DFT-PBE predicts that Mg2ZrSnS6 in R3, rhombohedral has a hole conductivity effective mass (directional harmonic mean) of 1.141 m_0.
PBE+D3(BJ) predicts that Al4TeSe2S in P3m1, trigonal has a hole conductivity effective mass (directional harmonic mean) of 0.310 m_0, a G_VRH of 18.60 GPa, a Young's modulus (Voigt–Reuss–Hill average) of 46.24 GPa, an elastic stiffness c11 of 90.74 GPa and an elastic stiffness c12 of 24.20 GPa.
DFT-PBE gives In2Ge2O7 in Fd-3m (remark: doubtful) a hole conductivity effective mass (directional harmonic mean) of 1.863 m_0.
optB88-vdW predicts that Ca2ZrSnO6 in I4/m (remark: doubtful) has a hole conductivity effective mass (directional harmonic mean) of 1.528 m_0.
DFT-PBEsol predicts that YScInN3 in P3m1, trigonal (remark: doubtful) has a hole conductivity effective mass (directional harmonic mean) of 0.413 m_0.
DFT-PBEsol gives monoclinic WO3 in P21/c (-2% biaxial strain in the (001) plane) (remark: doubtful) a hole conductivity effective mass (directional harmonic mean) of 1.769 m_0.
DFT-PBEsol predicts that a 2D slab of InS (indium(II) sulfide) (+0.8% uniaxial strain in its plane, at right angles to a shortest lattice vector) (remark: doubtful) has a hole conductivity effective mass (directional harmonic mean) of 4.881 m_0.
DFT-PBEsol gives Cd5Se2Te3 in I-4m2, tetragonal (at 4 GPa) a hole conductivity effective mass (directional harmonic mean) of 0.171 m_0.
DFT-PBEsol gives ScAlO3 (scandium orthoaluminate) in R3c, rhombohedral a hole conductivity effective mass (directional harmonic mean) of 1.062 m_0.
DFT-PBE gives MgSn2O5 in Cmcm, orthorhombic (-1% uniaxial strain along [010]) (remark: doubtful) a hole conductivity effective mass (directional harmonic mean) of 1.886 m_0.
DFT (r2SCAN) predicts that WMoO6 in Cmm2 (-3% uniaxial strain along [001]) (remark: doubtful) has a hole conductivity effective mass (directional harmonic mean) of 1.693 m_0.
DFT-PBE predicts that GeSi11 in P-4m2, tetragonal has a hole conductivity effective mass (directional harmonic mean) of 0.209 m_0.
DFT (r2SCAN) gives Ga5PAs4 in R3m, rhombohedral (+1.5% biaxial strain in the (0001) plane, other dimensions held) a hole conductivity effective mass (directional harmonic mean) of 0.132 m_0.
DFT-PBEsol gives GaAlN2 in P-6m2, hexagonal a hole conductivity effective mass (directional harmonic mean) of 0.446 m_0.
rev-vdW-DF2 predicts that AlB3N4 in Imm2, orthorhombic (at 3 GPa) (remark: doubtful) has a hole conductivity effective mass (directional harmonic mean) of 1.128 m_0.
DFT-PBEsol gives Ba2LaSbO6 in R-3, rhombohedral (+1.5% shear strain between [1-100] and [11-20]) (remark: doubtful) a hole conductivity effective mass (directional harmonic mean) of 6.329 m_0.
DFT-PBEsol gives CdZnSn2O6 in R3, rhombohedral a hole conductivity effective mass (directional harmonic mean) of 2.428 m_0, a G_VRH of 44.93 GPa, a Young's modulus (Voigt–Reuss–Hill average) of 122.4 GPa, an elastic stiffness c11 of 276.1 GPa and an elastic stiffness c12 of 143.7 GPa.
DFT-PBE gives AlIn3O6 in R3, rhombohedral (-1% biaxial strain in the (10-10) plane) (remark: doubtful) a hole conductivity effective mass (directional harmonic mean) of 2.376 m_0.
DFT-PBEsol predicts that LuGa3O6 in R3, rhombohedral (remark: doubtful) has a hole conductivity effective mass (directional harmonic mean) of 2.634 m_0.
PBE+D3(BJ) gives Mg3Zn2Se5 in Immm (remark: doubtful) a hole conductivity effective mass (directional harmonic mean) of 0.452 m_0.
DFT (r2SCAN) gives Zr6TiGeO16 in C2, monoclinic (-2.4% biaxial strain in the (001) plane) a hole conductivity effective mass (directional harmonic mean) of 2.010 m_0, a ΔE vs. the undeformed cell of 10.53 meV atom⁻¹ and an average in-plane stress (σ_xx + σ_yy)/2 (tensile > 0) of -6.344 GPa.
DFT (r2SCAN) gives SrI2 (strontium diiodide) in Fm-3m, cubic a hole conductivity effective mass (directional harmonic mean) of 0.641 m_0.
GLLB-SC gives Ge3Si13 in Cm, monoclinic (-0.8% biaxial strain in the (001) plane) a hole conductivity effective mass (directional harmonic mean) of 0.217 m_0.
DFT (r2SCAN) gives TaVO5 in P2/m, monoclinic (on the lattice of TaNbO5) a hole conductivity effective mass (directional harmonic mean) of 1.748 m_0.